Computed values

C5Mo2Si2Ti (space group R3m, No. 160)
functional: DFT (LDA)
mean atomic volume: 11.6 Å^3/atom